At the DFT-PBEsol level, KInH3 [Pm-3m] shows a theoretical electronic band gap of 0.00 eV. According to DD-r²SCANH, Si17N21 [C2/m] has a theoretical electronic band gap of 4.29 eV. At the DFT-HSE06 level, K3Sc2V3O12 [C2/c] shows a theoretical electronic band gap of 4.97 eV. According to DFT-HSE06, elpasolite Rb2NaYF6 has a theoretical electronic band gap of 8.70 eV.